Simulation summary

Ti3Al2N5 (C2/m) by DFT (r2SCAN) => E_f -1.64 eV per atom
NbWTe₄ (Cm, no. 8) by r2SCAN+rVV10 (remark: doubtful: it includes the strain energy of another functional's geometry) => E_f -0.27 eV per atom
W₄TeS₇, two-dimensional crystal by DFT (PBEsol) => E_f -0.65 eV per atom
GaAl₂PSb₂ (P3m1, no. 156) by DFT (PBE) => E_f -0.23 eV per atom
Co4Pd3 (C2/m) by rVV10 (remark: doubtful: it includes the strain energy of another functional's geometry) => E_f 0.10 eV per atom
Sn2SO3 (R-3m) by DFT (PBEsol) => E_f -1.27 eV per atom
Al₅InPAs₅ (Pm, no. 6) by PET-MAD-S 1.6 (machine-learned potential) => E_f -0.58 eV per atom
PtAu (R-3m, no. 166) by DFT (PBEsol) => E_f 0.03 eV per atom
CdCuGe (Ima2, no. 46) by PET-MAD-S 1.6 (machine-learned potential) => E_f 0.15 eV per atom
Na₄Fe₃ZnAs₄ (Pmm2, no. 25) by WC (remark: doubtful: it includes the strain energy of another functional's geometry) => E_f -0.24 eV per atom
SnSiGe2 (Cm) by DFT (PBEsol) => E_f 0.05 eV per atom
NaBaInGa2P4 (P-42m) by DFT (PBE) => E_f -0.18 eV per atom